Calculated properties

At the optPBE-vdW level, Sc<sub>2</sub>B (P-3m1) shows a lowest ω<sub>opt</sub>(Γ) (< 0 if imaginary) of 184.8 cm^-1.

According to LDA, Sr<sub>2</sub>Si<sub>3</sub>Al (P-6m2) (remark: doubtful) has a DOS near E<sub>F</sub> (about ±0.2 eV) of 0.447 states/eV per atom.